Simulation summary

At the GGA-PBE level, Ta3W2Co3B (space group P63/mcm) shows a net moment of 0.00 μB per atom.

According to r²SCAN, orthorhombic AgFeSe2 (space group #26) has a volume of 24.0 Å³ per atom.

According to r2SCAN+rVV10, monoclinic Sr2P2Se6 (space group #14) has an energy of formation of -1.14 eV per atom.

At the r2SCAN+rVV10 level, Ta2NbCl7 (space group C2/m) shows a volume of 22.1 Å³ per atom.